r2SCAN+rVV10 run on Y6RuTe5 [C2/m], Mössbauer signal from 99Ru nuclei finished: δ(Ru) relative to metallic Ru = 0.48 mm/s, Ru quadrupole coupling constant = -0.65 mm/s, V_zz at the Ru nucleus = -8.41 ×10²¹ V/m², EFG asymmetry (Ru) = 0.30